{"compound": "DyNd2Na3Te6", "space_group": "C2/m, #12", "method": "r²SCAN+rVV10", "electron density of states mass [m_e]": 1.2, "effective density of conduction states at 300 K [per cm³]": 3.3e+19, "distance to the next conduction band [eV]": 0.27, "hole mass [m_e]": 0.58, "hole density of states mass [m_e]": 1.1, "effective density of valence states at 300 K [per cm³]": 2.9e+19}
{"compound": "PdLaF7", "space_group": "P2_1/c, #14", "method": "r2SCAN", "electron density of states mass [m_e]": 17, "effective density of conduction states at 300 K [per cm³]": 1.8e+21, "distance to the next conduction band [eV]": 0.00, "hole mass [m_e]": 7.5, "hole density of states mass [m_e]": 13, "effective density of valence states at 300 K [per cm³]": 1.2e+21}
{"compound": "CsRbSiS3", "space_group": "C2/m", "method": "r²SCAN+rVV10", "electron density of states mass [m_e]": 1.7, "effective density of conduction states at 300 K [per cm³]": 5.4e+19, "distance to the next conduction band [eV]": 0.53, "hole mass [m_e]": 6.1, "hole density of states mass [m_e]": 9.5, "effective density of valence states at 300 K [per cm³]": 7.3e+20}
{"compound": "C10H18MnN4O10", "space_group": "C2/m, #12", "method": "r²SCAN+U+rVV10", "electron density of states mass [m_e]": 4.5, "effective density of conduction states at 300 K [per cm³]": 2.4e+20, "distance to the next conduction band of its spin [eV]": 0.22, "distance to the conduction bottom of the other spin [eV]": 0.01, "hole mass [m_e]": 20, "hole density of states mass [m_e]": 8.5}
{"compound": "Hg2SnSiP4", "space_group": "I-4", "method": "r2SCAN", "electron density of states mass [m_e]": 0.074, "effective density of conduction states at 300 K [per cm³]": 5.1e+17, "distance to the next conduction band [eV]": 0.91, "hole mass [m_e]": 0.49, "hole density of states mass [m_e]": 0.89, "effective density of valence states at 300 K [per cm³]": 2.1e+19}
{"compound": "C4H7K3O12P2", "space_group": "P-1, #2", "method": "r²SCAN+rVV10", "electron density of states mass [m_e]": 6.6, "effective density of conduction states at 300 K [per cm³]": 4.3e+20, "distance to the next conduction band [eV]": 0.16, "hole mass [m_e]": 12, "hole density of states mass [m_e]": 11, "effective density of valence states at 300 K [per cm³]": 8.9e+20}
{"compound": "Cs2LiIrC6N6", "space_group": "Fm-3m, #225", "method": "r2SCAN", "electron density of states mass [m_e]": 8.8, "effective density of conduction states at 300 K [per cm³]": 6.5e+20, "distance to the next conduction band [eV]": 0.00, "hole mass [m_e]": 2.7, "hole density of states mass [m_e]": 11, "effective density of valence states at 300 K [per cm³]": 9.5e+20}
{"compound": "DyPaN2Se", "space_group": "I4mm", "method": "r2SCAN", "electron density of states mass [m_e]": 1.5, "effective density of conduction states at 300 K [per cm³]": 4.7e+19, "distance to the next conduction band [eV]": 0.17, "hole mass [m_e]": 0.71, "hole density of states mass [m_e]": 1.8, "effective density of valence states at 300 K [per cm³]": 6e+19}
{"compound": "C20H18Fe3N4O18", "space_group": "P-1, #2", "method": "r²SCAN+rVV10", "electron density of states mass [m_e]": 7.0, "effective density of conduction states at 300 K [per cm³]": 4.7e+20, "distance to the next conduction band of its spin [eV]": 0.03, "hole density of states mass [m_e]": 18, "effective density of valence states at 300 K [per cm³]": 1.9e+21, "distance to the next valence band of its spin [eV]": 0.00}
{"compound": "TiMn2LiO6", "space_group": "P1, #1", "method": "r²SCAN+U", "electron density of states mass [m_e]": 1.4, "effective density of conduction states at 300 K [per cm³]": 4.3e+19, "distance to the next conduction band of its spin [eV]": 1.09, "distance to the conduction bottom of the other spin [eV]": 1.71, "hole mass [m_e]": 1.0, "hole density of states mass [m_e]": 0.80}
{"compound": "TaCl4F", "space_group": "I-4", "method": "r²SCAN+rVV10", "electron density of states mass [m_e]": 6.5, "effective density of conduction states at 300 K [per cm³]": 4.2e+20, "distance to the next conduction band [eV]": 0.07, "hole mass [m_e]": 33, "hole density of states mass [m_e]": 23, "effective density of valence states at 300 K [per cm³]": 2.7e+21}
{"compound": "AgTl2NaF6", "space_group": "R3, #146", "method": "r2SCAN", "electron density of states mass [m_e]": 1.2, "effective density of conduction states at 300 K [per cm³]": 3.2e+19, "distance to the next conduction band [eV]": 2.44, "distance to the next valence band [eV]": 0.00}
{"compound": "Ag3SbSe2S2", "space_group": "C2", "method": "r²SCAN+rVV10", "electron density of states mass [m_e]": 0.19, "effective density of conduction states at 300 K [per cm³]": 2.1e+18, "distance to the next conduction band [eV]": 1.29, "hole mass [m_e]": 0.47, "hole density of states mass [m_e]": 0.67, "effective density of valence states at 300 K [per cm³]": 1.4e+19}
{"compound": "In2Zn2RbF7", "space_group": "R32, #155", "method": "r2SCAN", "electron density of states mass [m_e]": 2.9, "effective density of conduction states at 300 K [per cm³]": 1.2e+20, "distance to the next conduction band [eV]": 1.61, "hole mass [m_e]": 0.73, "hole density of states mass [m_e]": 0.79, "effective density of valence states at 300 K [per cm³]": 1.8e+19}
{"compound": "Pb2IrF8", "space_group": "C2/m", "method": "r2SCAN", "electron density of states mass [m_e]": 8.6, "effective density of conduction states at 300 K [per cm³]": 6.4e+20, "distance to the next conduction band of its spin [eV]": 1.87, "distance to the conduction bottom of the other spin [eV]": 1.67, "hole mass [m_e]": 13, "hole density of states mass [m_e]": 7.5}
{"compound": "SnSi2S6", "space_group": "C2/c, #15", "method": "r2SCAN", "electron density of states mass [m_e]": 1.6, "effective density of conduction states at 300 K [per cm³]": 5e+19, "distance to the next conduction band [eV]": 0.36, "hole mass [m_e]": 1.3, "hole density of states mass [m_e]": 1.8, "effective density of valence states at 300 K [per cm³]": 6.1e+19}
{"compound": "MoInO4", "space_group": "P2_1/c, #14", "method": "r²SCAN+U", "electron density of states mass [m_e]": 1.8, "effective density of conduction states at 300 K [per cm³]": 6e+19, "distance to the next conduction band of its spin [eV]": 0.06, "distance to the conduction bottom of the other spin [eV]": 0.51, "hole mass [m_e]": 3.9, "hole density of states mass [m_e]": 4.7}
{"compound": "YLaTl2S4", "space_group": "P2/m, #10", "method": "r²SCAN+rVV10", "electron density of states mass [m_e]": 1.8, "effective density of conduction states at 300 K [per cm³]": 6e+19, "distance to the next conduction band [eV]": 0.00, "hole mass [m_e]": 0.41, "hole density of states mass [m_e]": 0.44, "effective density of valence states at 300 K [per cm³]": 7.2e+18}
{"compound": "Zn3LaN3", "space_group": "P6_3/mmc, #194", "method": "r2SCAN", "electron density of states mass [m_e]": 0.19, "effective density of conduction states at 300 K [per cm³]": 2.2e+18, "distance to the next conduction band [eV]": 0.73, "hole mass [m_e]": 0.98, "hole density of states mass [m_e]": 1.8, "effective density of valence states at 300 K [per cm³]": 6.1e+19}
{"compound": "CaZrGeO5", "space_group": "P-1", "method": "r2SCAN", "electron density of states mass [m_e]": 0.57, "effective density of conduction states at 300 K [per cm³]": 1.1e+19, "distance to the next conduction band [eV]": 0.67, "hole mass [m_e]": 1.8, "hole density of states mass [m_e]": 11, "effective density of valence states at 300 K [per cm³]": 9.5e+20}
{"compound": "WPaBa2O6", "space_group": "Fm-3m, #225", "method": "r²SCAN+U", "electron density of states mass [m_e]": 37, "effective density of conduction states at 300 K [per cm³]": 5.7e+21, "distance to the next conduction band of its spin [eV]": 0.01, "hole mass [m_e]": 1.0, "hole density of states mass [m_e]": 2.2, "effective density of valence states at 300 K [per cm³]": 8e+19}
{"compound": "C11H8AuCl2N", "space_group": "Cc, #9", "method": "r²SCAN+rVV10", "electron density of states mass [m_e]": 5.5, "effective density of conduction states at 300 K [per cm³]": 3.2e+20, "distance to the next conduction band [eV]": 0.00, "hole mass [m_e]": 8.5, "hole density of states mass [m_e]": 8.7, "effective density of valence states at 300 K [per cm³]": 6.4e+20}
{"compound": "C4H14N2O7S2Zn", "space_group": "P-1, #2", "method": "r²SCAN+rVV10", "electron density of states mass [m_e]": 3.8, "effective density of conduction states at 300 K [per cm³]": 1.9e+20, "distance to the next conduction band [eV]": 0.10, "hole mass [m_e]": 5.3, "hole density of states mass [m_e]": 10, "effective density of valence states at 300 K [per cm³]": 7.9e+20}
{"compound": "ordered Cs0.8K0.2F", "space_group": "I4/m, #87", "method": "r2SCAN", "electron density of states mass [m_e]": 0.44, "effective density of conduction states at 300 K [per cm³]": 7.4e+18, "distance to the next conduction band [eV]": 1.00, "hole mass [m_e]": 2.7, "hole density of states mass [m_e]": 6.6, "effective density of valence states at 300 K [per cm³]": 4.3e+20}
{"compound": "AlSc2Na3Se6", "space_group": "C2/m, #12", "method": "r2SCAN", "electron density of states mass [m_e]": 1.6, "effective density of conduction states at 300 K [per cm³]": 5e+19, "distance to the next conduction band [eV]": 0.51, "hole mass [m_e]": 0.76, "hole density of states mass [m_e]": 1.7, "effective density of valence states at 300 K [per cm³]": 5.4e+19}
{"compound": "KSrCoH6", "space_group": "F-43m", "method": "r2SCAN", "electron density of states mass [m_e]": 1.8, "effective density of conduction states at 300 K [per cm³]": 6.3e+19, "distance to the next conduction band [eV]": 2.28, "distance to the next valence band [eV]": 0.00}
{"compound": "LaAuOS", "space_group": "Cmme", "method": "r2SCAN", "electron density of states mass [m_e]": 1.2, "effective density of conduction states at 300 K [per cm³]": 3.4e+19, "distance to the next conduction band [eV]": 0.75, "hole mass [m_e]": 0.37, "hole density of states mass [m_e]": 0.48, "effective density of valence states at 300 K [per cm³]": 8.5e+18}
{"compound": "RuHgKBr6", "space_group": "P312, #149", "method": "r²SCAN+rVV10", "electron density of states mass [m_e]": 2.7, "effective density of conduction states at 300 K [per cm³]": 1.1e+20, "distance to the next conduction band of its spin [eV]": 1.33, "hole mass [m_e]": 5.7, "hole density of states mass [m_e]": 6.2, "effective density of valence states at 300 K [per cm³]": 3.9e+20}
{"compound": "Mg6Ge2Si", "space_group": "Immm", "method": "r2SCAN", "electron density of states mass [m_e]": 0.58, "effective density of conduction states at 300 K [per cm³]": 1.1e+19, "distance to the next conduction band [eV]": 0.43, "hole mass [m_e]": 0.36, "hole density of states mass [m_e]": 1.8, "effective density of valence states at 300 K [per cm³]": 6.1e+19}
{"compound": "BiCaNaO3", "space_group": "C2/c, #15", "method": "r2SCAN", "electron density of states mass [m_e]": 1.2, "effective density of conduction states at 300 K [per cm³]": 3.5e+19, "distance to the next conduction band [eV]": 0.50, "hole mass [m_e]": 1.6, "hole density of states mass [m_e]": 3.0, "effective density of valence states at 300 K [per cm³]": 1.3e+20}
{"compound": "OsRb2O2Cl4", "space_group": "I4/mmm, #139", "method": "r²SCAN+rVV10", "electron density of states mass [m_e]": 13, "effective density of conduction states at 300 K [per cm³]": 1.1e+21, "distance to the next conduction band [eV]": 0.00, "hole mass [m_e]": 2.4, "hole density of states mass [m_e]": 5.7, "effective density of valence states at 300 K [per cm³]": 3.5e+20}
{"compound": "Ho2Se3", "space_group": "Fddd, #70", "method": "r²SCAN+rVV10", "electron density of states mass [m_e]": 0.85, "effective density of conduction states at 300 K [per cm³]": 2e+19, "distance to the next conduction band [eV]": 0.00, "hole mass [m_e]": 0.80, "hole density of states mass [m_e]": 1.3, "effective density of valence states at 300 K [per cm³]": 3.6e+19}